DFT results

1. CaF2-type NiSi<sub>2</sub>, -2.25% strain along the [001] axis, no transverse cell relaxation: GFN1-xTB (tight binding) energy relative to the unstrained cell 2.626 meV/atom, uniaxial stress, positive in tension -2.632 GPa